transition-state theory on optB88-vdW//r2SCAN+rVV10 gives the reaction C2H3O2* → CH3* + CO2 at a full inhibitor layer of acetic acid (bound by AcOH + OH* → C2H3O2* + H2O; 3.8 per nm²) on disordered RuO<sub>2</sub>/Ru(0001) with 3.8 OH nm⁻², a stand-in for ruthenium's native oxide (1.57 nm² supercell) (remark: r2SCAN+rVV10 missed its lab check on layers' densities and losses; a higher saddle may lie on the way; a structure isn't fully relaxed; faster ways of decomposing weren't searched; its electronic state is in doubt; one patch of a glass that a learned potential made; the loss may only thin the layer) a log10 of the net rate per site in s⁻¹ at 150 °C, ignoring competing reactions of -8.7, a log10 of the net rate per site in s⁻¹ at 250 °C, ignoring competing reactions of -4.5, a log10 of the net rate per site in s⁻¹ at 350 °C, ignoring competing reactions of -1.6 and a log10 of the net rate per site in s⁻¹ at 450 °C, ignoring competing reactions of 0.6.
transition-state theory on rev-vdW-DF2//r2SCAN+rVV10 gives the reaction CCTBA → C12H9Co2O6* + H* (by C-H scission; CCTBA = dicobalt hexacarbonyl tert-butylacetylene) at a full inhibitor layer of (dimethylamino)trimethylsilane (bound by SiMe3(NMe2) → SiC5H14N* + ½ H2; 1.9 per nm²), less one molecule per cell, on bare Ru(0001) (1.57 nm² cell, gas at 10 Pa) (remark: not checked against measurements; an unconfirmed saddle; with estimated vibrations) a log10 of the net rate per site in s⁻¹ at 150 °C, ignoring competing reactions of 4.1, a log10 of the net rate per site in s⁻¹ at 250 °C, ignoring competing reactions of 4.1 and a log10 of the net rate per site in s⁻¹ at 350 °C, ignoring competing reactions of 4.0.
transition-state theory on rev-vdW-DF2//r2SCAN+rVV10 predicts that (ethylcyclopentadienyl)(pyrrolyl)ruthenium adsorbed on a full inhibitor layer of acetic acid (bound by AcOH → C2H3O2* + ½ H2; 5.6 per nm²) on bare TiN(100) (1.78 nm² cell, gas at 10 Pa) (remark: not checked against measurements; its electronic state is in doubt; with estimated vibrations) has a log10 of the equilibrium fractional coverage of the molecular (non-dissociated) precursor state at 250 °C, ignoring its reactions of -10.4.
optB88-vdW//r2SCAN+rVV10 gives the reaction MoO2Cl2 → MoO2Cl* + Cl* at a full inhibitor layer of butanethiol (bound by BuSH → C4H9S* + ½ H2; 6.5 per nm²) on clean (110) surface of NiAl (0.92 nm² supercell) (remark: not checked against measurements; an inhibitor lifts off the surface, over an unknown barrier; from a constrained structure, not a true saddle; includes a rearrangement of the surface; the inhibitors move aside, over an unknown barrier; the top may be a constrained point on the way into the layer) a TS energy relative to separated reactants of 0.37 eV, an E<sub>a</sub> from the adsorbed state of 1.06 eV and a TS energy on the inhibited surface relative to that on the uninhibited surface, each at its best site of 2.68 eV.
HSE06-D3(BJ)//r2SCAN+rVV10 predicts that tricarbonyl(2,3-dimethylbutadiene)ruthenium adsorbed on a-Al<sub>2</sub>O<sub>3</sub> with 7.2 F/nm² (1.11 nm² supercell) (remark: not checked against measurements; one patch of a glass that a learned potential made; the slab has a lower form) has a ΔE<sub>ads</sub> for the molecularly adsorbed state (negative = stable) of -1.25 eV.
r2SCAN+rVV10 gives the reaction Ru(chd)(cymene·H)* + H2 → Ru(cymene·H)(H2)* + chd on amorphous WO3 with 4.1 OH per nm² (a model of tungsten's native oxide), carrying the product of O-H* + Ru(cymene)(chd) → O-Ru(chd)(cymene·H)* (1.46 nm² supercell) (remark: not checked against measurements; a higher saddle may lie on the way; a lower path may exist; an unconfirmed saddle; one patch of a glass that a learned potential made) an E<sub>a</sub> from the adsorbed state of 1.19 eV and a TS energy relative to separated reactants of 1.13 eV.
rev-vdW-DF2//r2SCAN+rVV10 gives the reaction [C6H6N]* + AlCl3 → Cl* + [C6H6N]AlCl2* at a full inhibitor layer of aniline (bound by aniline → C6H6N* + ½ H2; 2.7 per nm²) on clean (110) surface of tungsten (1.48 nm² supercell) (remark: not checked against measurements) a TS energy relative to separated reactants of -0.44 eV, an E<sub>a</sub> from the adsorbed state of 1.15 eV and a ΔE, separated reactants → adsorbed products of -1.28 eV.
transition-state theory on r2SCAN+rVV10 gives the reaction [C4H9S]* + TiBr4 → Br* + [C4H9S]TiBr3 at a full inhibitor layer of butanethiol (bound by BuSH → C4H9S* + ½ H2; 6.1 per nm²) on clean (111) surface of copper (1.48 nm² periodic slab, gas held at 10 Pa) (remark: not checked against measurements; an inhibitor lifts off the surface, over an unknown barrier; from a constrained structure, not a true saddle; includes a rearrangement of the surface; the top may be a constrained point on the way into the layer; with estimated vibrations) a log10 of the attempt frequency for reaction from the adsorbed state in s⁻¹ at 400 °C of 12.7 and a log10(k/s⁻¹) from the adsorbed state at 400 °C of -12.3.
transition-state theory on r2SCAN+rVV10 predicts that the reaction O-[C3H9Si]* + MoCl5 → O-MoCl4* + [C3H9Si]Cl at a full inhibitor layer of (dimethylamino)trimethylsilane (bound by SiMe3(NMe2) + H* → SiC3H9* + C2H7N; 3.4 per nm²) on Si(100)-(2×1):OH,H (one pair per dimer, OH confined to one side of the dimer row) (1.18 nm² periodic slab, gas held at 10 Pa) (remark: not checked against measurements; an electron may have moved between the precursor and the surface; from a constrained structure, not a true saddle; the final products' energy is unknown; with estimated vibrations) has a log10 of the net rate per site in s⁻¹ at 250 °C, ignoring competing reactions of -38.0, a log10 of the net rate per site in s⁻¹ at 400 °C, ignoring competing reactions of -29.6 and a log10 of the net rate per site in s⁻¹ at 550 °C, ignoring competing reactions of -24.2.
transition-state theory on rev-vdW-DF2//r2SCAN+rVV10 gives the reaction N-H* + Ru(EtCp)2 → N-Ru(EtCp)* + EtCpH (Ru(EtCp)2 = bis(ethylcyclopentadienyl)ruthenium) at a full inhibitor layer of octylphosphonic acid (bound by OctPO3H2 + NH2* → PC8H18O3* + NH3; 4.3 per nm²), less one molecule per cell, on amorphous Si3N4 with 4.3 NH2 and 4.3 NH per nm² (1.16 nm² cell, gas at 10 Pa) (remark: not checked against measurements; from a constrained structure, not a true saddle; its edge-sharing tetrahedra may be unusually reactive; one patch of a glass that a learned potential made; the reference layer relaxed to a lower form; the slab has a lower form; with estimated vibrations) a log10(k/s⁻¹) from the adsorbed state at 250 °C of -53.5.
optB88-vdW//r2SCAN+rVV10 gives the reaction Ru(tmm)(CO)3 → Ru(tmm)(CO)2* + CO (Ru(tmm)(CO)3 = tricarbonyl(trimethylenemethane)ruthenium) at a full inhibitor layer of (3-aminopropyl)triethoxysilane (bound by APTES + H* → SiC7H18NO2* + C2H6O; 0.7 per nm²) on methylated amorphous SiO<sub>2</sub> as a model for SiOCH, with 2.8 Si–CH<sub>3</sub> nm⁻² and 1.4 OH nm⁻² (1.45 nm² supercell) (remark: not checked against measurements; one patch of a glass that a learned potential made; the slab may have a lower form) a TS energy relative to separated reactants of 0.95 eV, an E<sub>a</sub> from the adsorbed state of 1.83 eV, a TS energy on the inhibited surface relative to that on the uninhibited surface, each at its best site of 0.00 eV, a ΔE, separated reactants → adsorbed products of 0.91 eV and an overall reaction energy, separated reactants to separated products of 1.18 eV.
transition-state theory on rev-vdW-DF2//r2SCAN+rVV10 predicts that the reaction Mo(CO)2(NO)* + H2 → MoH(CO)2(NO)* + H* (with that H on an atom that held the fragment) on amorphous TiO2 with 4.1 OH per nm², carrying the product of O-H* + Mo(MeCp)(CO)2(NO) → O-Mo(CO)2(NO)* + MeCpH (1.46 nm² periodic slab, gas held at 10 Pa) (remark: not checked against measurements; one patch of a glass that a learned potential made; with estimated vibrations) has an activation energy for reaction out of the adsorbed state from the Arrhenius equation at 250 °C of 0.88 eV, a log10(k/s⁻¹) from the adsorbed state at 250 °C of 5.6, a common logarithm of the rate coefficient for the reverse process (per second) at 250 °C of 5.7 and a log10 of the forward rate per site in s⁻¹ at 250 °C, ignoring the reverse reaction of -4.1.
rev-vdW-DF2//r2SCAN+rVV10 gives the reaction Hf(NMe2)4 → C8H23HfN4* + H* (by C-H scission; Hf(NMe2)4 = tetrakis(dimethylamido)hafnium) at a full inhibitor layer of butanethiol (bound by BuSH → C4H9S* + H*; 4.4 per nm²) on NiSi(010) without adsorbates, in the Pnma convention that takes b as the shortest axis (1.13 nm² supercell) (remark: not checked against measurements; a product has no bond to the surface, and might desorb; the slab has a lower form) a ΔE, separated reactants → adsorbed products of 1.10 eV.
transition-state theory on r2SCAN+rVV10 gives the reaction C2H5O* → C2H4O + H* at a full inhibitor layer of ethanol (bound by EtOH → C2H5O* + H*; 5.1 per nm²) on bare TiSi<sub>2</sub>(001) in the C54 phase (1.57 nm² supercell) (remark: this method missed its lab check on layers' densities and losses; a lower path may exist; the slab has a lower form; with estimated vibrations) a log10 of the forward-reaction A-factor (in 1/s) at 250 °C of 12.1 and a log10 of the forward reaction rate constant in s⁻¹, T = 250 °C of -2.9.
transition-state theory on r2SCAN+rVV10 (no better than guessing on published processes) gives the initial uptake of (1-ethyl-1,4-cyclohexadiene)(ethylbenzene)ruthenium with no inhibitor on clean Ru(0001) vs. amorphous InGaZnO<sub>4</sub> with 6.9 OH/nm² (10 Pa precursor partial pressure) (remark: this method missed its lab check on sticking probabilities; first steps on ideal surfaces, not a film's selectivity; one patch of a glass that a learned potential made; the limits are for a further step that takes 1 s or no time; the slab has a lower form; this approach missed its lab check on selectivity; uptake on InGaZnO4 may be too low; uptake on Ru(0001) may be too high) a lower limit of the common logarithm of the Ru(0001)-to-InGaZnO<sub>4</sub> uptake-rate ratio at 150 °C of 6.2, a lower limit of the common logarithm of the Ru(0001)-to-InGaZnO<sub>4</sub> uptake-rate ratio at 250 °C of 6.2, a lower limit of the common logarithm of the Ru(0001)-to-InGaZnO<sub>4</sub> uptake-rate ratio at 350 °C of 6.3, an upper limit of log10 of the uptake rate on Ru(0001) over that on InGaZnO<sub>4</sub> at 150 °C of 8.9, an upper limit of log10 of the uptake rate on Ru(0001) over that on InGaZnO<sub>4</sub> at 250 °C of 9.6 and an upper limit of log10 of the uptake rate on Ru(0001) over that on InGaZnO<sub>4</sub> at 350 °C of 8.9.
r2SCAN+rVV10 gives the reaction Ru(EtCp)2 → C14H17Ru* + H* (by C-H scission, on the surface's metal atoms; Ru(EtCp)2 = bis(ethylcyclopentadienyl)ruthenium) at a full inhibitor layer of (dimethylamino)trimethylsilane (bound by SiMe3(NMe2) → SiC3H9* + C2H6N*; 1.1 per nm²) on 0.50 ML O/Mo(110) in the (2×1) phase (3-fold hollow sites) (1.82 nm² supercell) (remark: an unconfirmed saddle; the inhibitors move aside, over an unknown barrier) a reacting C-H distance at the transition state of 1.59 Å, a reacting H-Mo distance at the transition state of 1.84 Å and a reacting C-Mo distance at the transition state of 2.27 Å.
transition-state theory on rev-vdW-DF2//r2SCAN+rVV10 predicts that the reaction hexyne → C6H10* (in which its C bonds to the surface's N; hexyne = 3-hexyne) on bare cubic TaN(100), distorted (1.54 nm² cell, gas at 10 Pa) (remark: this method missed its lab check on sticking probabilities; a structure isn't fully relaxed; its electronic state is in doubt; the ideal slab's distortion is peculiar to this cell; with estimated vibrations) has a log10(k/s⁻¹) from the adsorbed state at 250 °C of -0.7.
transition-state theory on rev-vdW-DF2//r2SCAN+rVV10 predicts that the reaction HfCl4 → HfCl3* + Cl* at a full inhibitor layer of methanethiol (bound by MeSH + OH* → CH3S* + H2O; 3.3 per nm²) on non-crystalline HfO<sub>2</sub> with 6.7 surface OH groups per square nanometer (1.19 nm² periodic slab, gas held at 10 Pa) (remark: not checked against measurements; from a constrained structure, not a true saddle; one patch of a glass that a learned potential made; the constraint may raise the top; the product can fall back, so it assumes a further step that takes 1 s; with estimated vibrations) has a log10 of the net rate per site in s⁻¹ at 150 °C, ignoring competing reactions of -3.1, a log10 of the net rate per site in s⁻¹ at 250 °C, ignoring competing reactions of -4.5 and a log10 of the net rate per site in s⁻¹ at 350 °C, ignoring competing reactions of -5.9.
r2SCAN+rVV10 predicts that the reaction Si(nPr)(OMe)3 → C6H15O3Si* + H* (by C-H scission; Si(nPr)(OMe)3 = trimethoxy(propyl)silane) on clean (0001) surface of cobalt (1.47 nm² supercell) (remark: this method missed its lab check on barriers) has an E<sub>a</sub> from the adsorbed state of 0.85 eV and a TS energy relative to separated reactants of -0.66 eV.
ωB97M-V//r2SCAN+rVV10 gives H2 adsorbed on hydroxylated monoclinic ZrO2(-111), with 4.5 bridging OH per nm², carrying the product of O-H* + MoCp2H2 → O-MoH2(C5H5)* + CpH (1.33 nm² supercell) (remark: not checked against measurements) a ΔE<sub>ads</sub> for the molecularly adsorbed state (negative = stable) of -0.19 eV.
transition-state theory on r2SCAN+rVV10 (no better than guessing on published processes) predicts that the initial uptake of RuO4 with no inhibitor on clean Cu(110) vs. amorphous SiO<sub>2</sub> with 4.1 OH/nm² (10 Pa precursor partial pressure) (remark: this method missed its lab check on sticking probabilities; first steps on ideal surfaces, not a film's selectivity; one patch of a glass that a learned potential made; the limits are for a further step that takes 1 s or no time; the slab has a lower form; this approach missed its lab check on selectivity; uptake on Cu(110) may be too high) has a lower limit of the common logarithm of the Cu(110)-to-SiO<sub>2</sub> uptake-rate ratio at 150 °C of 11.3, a lower limit of the common logarithm of the Cu(110)-to-SiO<sub>2</sub> uptake-rate ratio at 250 °C of 10.0, a lower limit of the common logarithm of the Cu(110)-to-SiO<sub>2</sub> uptake-rate ratio at 350 °C of 9.1, an upper limit of log10 of the uptake rate on Cu(110) over that on SiO<sub>2</sub> at 150 °C of 23.4, an upper limit of log10 of the uptake rate on Cu(110) over that on SiO<sub>2</sub> at 250 °C of 22.0 and an upper limit of log10 of the uptake rate on Cu(110) over that on SiO<sub>2</sub> at 350 °C of 21.1.